DFT results

With DFT-PBEsol, we obtain for SrCa$_3$Se$_8$ (space group P2, No. 3) (remark: doubtful) an electron band mass of 0.11 m0. Calculations on Hg$_2$ZnSeTe$_2$ (space group Imm2, No. 44) (at 1.5 GPa) with Stillinger-Weber (force field) (remark: without LO-TO splitting) yield a highest-frequency Γ mode without LO–TO splitting of 301 cm-1. With DFT-r2SCAN, we obtain for HgInSe (space group P$\bar{6}$m2, No. 187) (on the lattice of HgAlSe) a mean nearest-neighbour distance of 2.780 Å and a mean distance between the indium site and the 4 closest atoms of 2.628 Å. With PET-OMAD-S (machine-learned potential), we obtain for FeNi$_3$Al$_4$ (space group P4/mmm, No. 123) (remark: without LO-TO splitting) a highest-frequency Γ mode without LO–TO splitting of 390 cm-1.